Calculated properties

## NH2/NH-terminated amorphous Si3N4 (4.3 NH2/nm², 4.3 NH/nm²), reaction PhCOOH → C7H5O2* + H* (PhCOOH = benzoic acid), 1.16 nm² periodic slab model
HSE06-D3(BJ)//r2SCAN+rVV10 results
remark: not checked against measurements; its edge-sharing tetrahedra may be unusually reactive; one patch of a glass that a learned potential made; the slab has a lower form
energy change of reaction from isolated reactants to adsorbed products: -1.40 eV

## zinc-blende GaAs (space group F-43m), K on Ga's site, charge -2, K relaxed off the site
HSE06 results
remark: from a small supercell, whose images affect the defect strongly; rough, as an atom is too loosely held to be harmonic
longitudinal spring constant between potassium and its nearest arsenic atom among the neighbors of its relaxed and initial positions: 4.4 eV/Å²
K–As stretching force constant for the 2nd to 4th nearest As among the neighbors of K and of its initial site: 3.7 eV/Å²

## TiN(111), with a full layer of O in the places of the next N, and H on one O in three, carrying the product of Mo(CO)6 → Mo(CO)5* + CO, reaction Mo(CO)5* + H2 → MoH(CO)5* + H* (with that H on an atom that held the fragment), 0.93 nm² periodic slab model
r2SCAN+rVV10 results
remark: not checked against measurements; the precursor's own reaction is doubtful; the saddle may be that of another motion
ΔE‡ (from the adsorbed state): 0.89 eV
transition-state energy referenced to the reactants at infinite separation: 0.78 eV

## hafnon (hafnium silicate), phosphorus atom occupying a silicon lattice site, charge -2, spin 1/2, about C1 symmetry, nucleus: O with 1 Si at 1.67 Å and 2 Hf at 2.10 to 2.12 Å, 2.72 Å from the atom with the most spin
HSE06 results
remark: this charge is never the stable one
¹⁷O isotropic hyperfine coupling constant: -17.5 MHz
anisotropic part b of the ¹⁷O hyperfine interaction (A∥ = a_iso + 2b): -1.98 MHz
nuclear quadrupole coupling constant of ¹⁷O: -2.35 MHz
asymmetry parameter η: 0.44
spin density integrated over the atom's Voronoi cell: 0.014 electrons
s contribution to the site's PAW-sphere spin magnetisation: 0.002 electrons

## an O vacancy near the interface of amorphous ZrO2 on amorphous Al2O3, 0.1 Å into the amorphous Al2O3 from interface 1, at a site bonded to 1 Al + 2 Zr
r2SCAN results
remark: one site in one model; shallow levels aren't counted; the defect moves or rebonds away from this site; a lower structure may be missing
thermodynamically stable charge state with EF at the valence band maximum of amorphous ZrO2: 2 e
thermodynamically stable charge state for EF at the a-ZrO2 CBM: 1 e

## a-In-Zn-O (cation ratio In:Zn = 2:1), metal with a share of the trapped electrons at an O vacancy holding one H (charge -1; with two electrons trapped on metals)
HSE06 ΔSCF on r2SCAN geometries results
remark: not checked against measurements; a learned potential made the glass; most sites may ionize in a larger cell; some sites aren't minima in HSE06; most sites include a lasting rearrangement of the glass; most sites are probably less stable than at charge +1
1σ of the In 3d CLS (N = 4 sites with In as that atom): 0.12 eV

## gas-phase reaction TeH(vinyl) → TeH + vinyl
PBE0-D3(BJ) results
r(Te-C), leaving ligand, reactant geometry: 2.094 angstrom
total Wiberg-Mayer bond index to the leaving ligand: 1.02
relaxed force constant of the dissociating bond: 242 N/m
Bader charge of the leaving ligand in the reactant: -0.27 e
electronic bond dissociation energy without fragment relaxation: 303 kJ mol⁻¹

## iridium (Ir) (space group Fm-3m), substrate-free layer, 1.09 nm thick, parallel to the (110) plane, 8 layers of atoms, upper face decorated with ordered hydrogen adatoms (9.5 nm⁻²), J ∥ [1-10], T = 300 K
r2SCAN results
remark: not checked against measurements
width-normalized ballistic conductance at ΔEF = -0.2 eV: 19.1 G₀/nm
width-normalized ballistic conductance at ΔEF = -0.1 eV: 22.0 G₀/nm
width-normalized ballistic conductance at ΔEF = +0.1 eV: 20.8 G₀/nm
width-normalized ballistic conductance at ΔEF = +0.2 eV: 21.9 G₀/nm

## H-covered Si(100)-p(2×1) with all dimers doubly occupied (one H per dimer Si), C atom (in C10H10Ni; bonded to H and 2 C, and to Si of the surface; one of 2 alike) of reacted NiCp2 (inserted into a surface Si-Si bond), surface coverage 0.85 nm⁻²
r2SCAN on r2SCAN+rVV10 geometries results
remark: other products may be lower
Bader charge on C in the ground state: -0.63 e
C Bader charge (core-hole state, incl. hole charge): -1.30 e
gain in QTAIM electron population of the adsorbate due to the core hole (exaggerates the charge transfer): 0.34

## TiO2 in the rutile structure with Ti partially replaced by Sc and Ta (1 and 1, respectively, in 16 formula units), lowest arrangement found, stress-free, space group Fmm2, the ideal rutile cell's axes a ≤ b, single domain at 0 K and fixed strain
LDA results
remark: the same calculation in r2SCAN+rVV10 missed its lab check; functionals disagree over twofold along one direction; functionals disagree on how polar it is; undoped rutile TiO2 comes out much too soft
orientationally averaged static dielectric constant: 550
static dielectric tensor component εaa: 355
static permittivity εb: 355
εc(0): 940

## amorphous SiOCN containing 11 atomic percent hydrogen (modeled as Si40O40N18C10H14), reaction Si-O + H2O → Si-OH + H-O of one molecule with one Si-O bond, lowest value found among bonds of this type
PBE0-D3(BJ) on r2SCAN+rVV10 geometries results
remark: barely checked against measurements; the glass is a bond-switching model; probably about 0.2 eV too low, to judge by coupled cluster on molecules
reaction barrier measured from the free molecule and the empty glass: 0.32 eV

## dissociation of surface-bound cyclo[C(CH2CH3)(SiI3)CHCHCHCH] into cyclo[C(CH2CH3)(SiI2)CHCHCHCH]* and I* on NiSi2(111) terminated by Si
RPBE//rev-vdW-DF2 results
remark: the barrier may be too low, as DFT didn't follow the whole path; the reactant is unbound in this method, so this means little
transition-state energy relative to the adsorbed reactant: 0.93 eV

## dissociative electron attachment to gas-phase TeCl2 yielding TeCl⁻ + Cl
CCSD(T)//ωB97X-D3(BJ) results
remark: not checked against measurements
0 K thermochemical threshold energy: 0.18 eV

## tantalum disilicide (TaSi2) (space group P6_222), vacancy-mediated migration of cobalt, substituting for Ta, as a complex with a vacant Ta site
r2SCAN results
remark: not checked against measurements
solute–vacancy binding enthalpy at 0 K (positive when the pair is bound): 0.16 eV

## ionizing collision of an electron with a free CHF2CHF2 molecule producing CHF2CHF + F⁺ + 2e, parent molecule: 1,1,2,2-tetrafluoroethane
ωB97M-V//ωB97X-D3(BJ) results
0 K thermochemical threshold energy: 22.52 eV

## bare W(110), surface W atom (bonded to 10 W, and to 3 C of the adsorbate; 0.1 Å above the adsorbate-free surface's top heavy atom) beside reacted PhSH (split into C6H5S (on W) and H (on W)), coverage 0.88 per nm²
PBEsol ΔSCF on r2SCAN+rVV10 geometries results
remark: its lab check passed, but had no case like this; other products may be lower
W 4f7/2 BE (vs. EF, one-point calibration to experiment): 31.28 eV
XPS chemical shift of W 4f7/2 from the substrate component: -0.12 eV

## gaseous HfMe4, name: tetramethylhafnium
ωB97M-V//ωB97X-D3(BJ) results
remark: the ion is at best metastable
Hf 5d character of the added electron's orbital in the geometry-optimised anion: 70 %
Hf 6s character of the added electron's orbital in the geometry-optimised anion: 14 %
H 1s character of the added electron's orbital in the geometry-optimised anion: 7 %
fraction of the excess-electron orbital not spanned by the occupied free-atom shells at the anion equilibrium geometry: 7 %
RMS radius of the excess-electron orbital in the relaxed anion: 2.1 angstrom

## chlorine on W sites in the tetragonal WSi2(110) / N-terminated TiN(111) coincidence interface, Γ = 1/0.71 atoms/nm², 4:9 interface supercell, twisted by 0.2°, TiN lattice strained 1.2% and 0.4%
RPBE results
remark: not checked against measurements; an idealized interface, with no sites tried inside the TiN; the solute relaxes over 1 Å off that site
min E_seg vs. substitutional solute in bulk WSi2 (E_seg < 0: segregation favored): -4.39 eV

## beta-Pd3Mg, cell and coordinates from the r²SCAN meta-GGA
r2SCAN+SOC results
specific Sharvin conductance, (001) plane: 0.853 ×10¹⁵ S/m²
specific Sharvin conductance, (110) plane: 0.898 ×10¹⁵ S/m²
specific Sharvin conductance, (111) plane: 0.906 ×10¹⁵ S/m²

## 2H-MoS2 (space group P63/mmc), C on S's site next to interstitial H, 2H polytype, at the measured lattice, charge -1, atom: C with 1 H at 1.09 Å and 3 Mo at 2.11 Å, part of the defect
HSE06 ΔSCF on r2SCAN geometries results
remark: such values missed their lab check
C 1s core-level binding energy shift relative to substitutional C on the S site in charge state -2: 0.99 eV

## perovskite (SrTiO3)_4 cell with Bi occupying 1 and Li occupying 1 of the Sr positions, lowest-energy config. found, stress = 0, SG Pm, pseudocubic a ≤ b ≤ c, single domain, 0 K, const. strain
PBEsol results
remark: the same calculation in r2SCAN+rVV10 missed its lab check; the cell is polar, so this may be a frozen ferroelectric's response; omits the quantum motion that keeps real SrTiO3 non-polar
orientationally averaged static dielectric constant: 70.1
static dielectric tensor component εaa: 77.9
static permittivity εb: 93.0
εc(0): 39.5

## cluster of 2 Ru atoms on the bare InP(110) surface, best structure found, including reacted configurations
HSE06+D3(BJ)//r2SCAN+rVV10 results
remark: the same calculation in r2SCAN+rVV10 missed its lab check; an atom lies within the surface; may include a change of the surface itself; it reacts with the surface, and a lower structure may well be missing
energy gain per atom on clustering of isolated adatoms (positive if clustering is favourable): 0.84 eV

## copper dialuminide (CuAl2) (space group I4/mcm), antimony atom occupying a copper lattice site
r2SCAN results
remark: not checked against measurements
relative formation energy of Sb (most stable site = 0) under extreme Cu-rich conditions, at which a native defect forms at no energy cost: 2.10 eV
relative formation energy of Sb (most stable site = 0) under extreme Al-rich conditions, at which a native defect forms at no energy cost: 0.77 eV
formation energy above that of the most favorable Sb site, for chemical potentials at the middle of their allowed range: 1.44 eV

## amorphous In-Ga-Zn oxide (In:Ga:Zn = 3:2:1), O atom (bonded to 3 In and 1 Ga; 3.69 Å from the defect) at interstitial H (charge -1; as H on metal; nearest metals In at 1.9 Å, In at 1.9 Å, Zn at 2.7 Å, In at 3.2 Å and In at 3.3 Å)
LAK on r2SCAN geometries results
remark: such values missed their lab check; a learned potential made the glass; usually not the lowest form at this charge
C_Q (e²qQ/h) of ¹⁷O: 2.02 MHz